First-principles data

ωB97M-V/SMD//B3LYP-D4 predicts that aqueous Ge-Si scission with the HF/H3O⁺ pair as the etchant (Ge(OH)3-SiH3 cluster for SiGe) (explicit solvation by 3 extra waters, 1 molar etchant in preassociated form, associative channel) (remark: this method missed its lab check; ωB97M-V's barriers for Ge and SiGe are far above those from measured etch rates) has a Gibbs energy barrier at 25 °C (largest rise from the reactants or any minimum reached first, even off the path) of 195.3 kJ/mol and a log10 of the Eyring rate per bond in s⁻¹ (25 °C, 1 mol/L of preassociated etchant) of -21.4.

ωB97M-V/C-PCM//B3LYP-D4 predicts that wet cleavage of the Si-O bond of Si(CH2NH2)(OH)2-OSiH3 by water, no added acid or base (cluster model of a low-k film or silane monolayer) (associative reaction in pure water with 3 more waters included explicitly) (remark: this method missed its lab check) has a Gibbs energy barrier at 25 °C (largest rise from the reactants or any minimum reached first) of 52.0 kJ/mol and a log10 of the Eyring rate per bond in s⁻¹ (25 °C, in pure water) of 3.7.

PBE0-D3(BJ)/SMD//B3LYP-D4 predicts that the aqueous cleavage of the Si-As bond of SiH2(OH)-AsH2 (a cluster model of arsenic-doped silicon) by water (helped by H3PO4) (3 further explicit waters, etchant at 1 mol/L, direct path with no adduct) (remark: this method missed its lab check) has a Gibbs energy barrier at 25 °C (largest rise from the reactants or any minimum reached first) of 69.0 kJ/mol and a log10 of the Eyring rate per bond in s⁻¹ (25 °C, 1 mol/L of etchant) of 0.7.

ωB97M-V/SMD//B3LYP-D4 predicts that SiF3–OSi(OH)3 + H3O⁺(aq) (Si–O acid hydrolysis, SiO2 cluster model) (2 additional explicit water molecules, 1 M etchant, associative mechanism) (remark: this method missed its lab check; probably too high, as the hydronium must stay beside the bond) has a Gibbs energy barrier at 25 °C (largest rise from the reactants or any minimum reached first) of 70.5 kJ/mol, a log10 of the Eyring rate per bond in s⁻¹ (25 °C, 1 mol/L of etchant) of 0.4 and a log10 of the second-order Eyring rate constant per bond in L mol⁻¹ s⁻¹ (25 °C, dilute limit) of 0.4.

PBE0-D3(BJ)/SMD//B3LYP-D4 predicts that the aqueous reaction in which HF breaks the Sn-O bond of the Sn(OH)3-OSn(OH)2CH3 cluster (a model for a tin-oxo metal oxide resist) (+3 explicit H₂O, c(etchant) = 1 mol/L, metal first coordinates the entering group, alternative to the most favorable path found) (remark: this method missed its lab check; the metal has fewer neighbors than in many solids, so may react far more easily than its film; the metal may hold too few waters; ωB97M-V's barriers on metals are below measured ones; forms with a further bridge, which can be much lower, were left out) has a Gibbs energy barrier at 25 °C (largest rise from the reactants or any minimum reached first) of 33.4 kJ/mol.

ωB97M-V/C-PCM//B3LYP-D4 gives the breaking of the Ge-O bond by aqueous F⁻ in germanium silicate modeled as the cluster GeF3-OSi(OH)3 (3 additional explicit water molecules, 1 M etchant, associative mechanism) (remark: this method missed its lab check) a Gibbs energy barrier at 25 °C (largest rise from the reactants or any minimum reached first) of 36.4 kJ/mol and a log10 of the Eyring rate per bond in s⁻¹ (25 °C, 1 mol/L of etchant) of 6.4.

ωB97M-V/SMD//B3LYP-D4 gives the H3O⁺-promoted hydrolysis of the Si–N bond of the Si3N4 model cluster Si(OH)3-NHSi(NH2)3 in water (3 additional explicit water molecules, 1 M etchant, associative mechanism) (remark: this method missed its lab check; ωB97M-V's Si-N barriers are far below those from measured etch rates) a Gibbs energy barrier at 25 °C (largest rise from the reactants or any minimum reached first) of 52.7 kJ/mol, a log10 of the Eyring rate per bond in s⁻¹ (25 °C, 1 mol/L of etchant) of 3.6 and a log10 of the second-order Eyring rate constant per bond in L mol⁻¹ s⁻¹ (25 °C, dilute limit) of 7.6.

PBE0-D3(BJ)/SMD//B3LYP-D4 predicts that the aqueous oxidation of the Si-Sb bond of SiH2(OH)-SbH2 (a cluster model of antimony-doped silicon) by H2O2 with F⁻ (extra explicit H2O: 3, etchant: 1 M and preassociated, oxidation: multistep) (remark: this method missed its lab check) has a Gibbs energy barrier at 25 °C (largest rise from the reactants or any minimum reached first) of 66.4 kJ/mol and a log10 of the Eyring rate per bond in s⁻¹ (25 °C, 1 mol/L of preassociated etchant) of 1.2.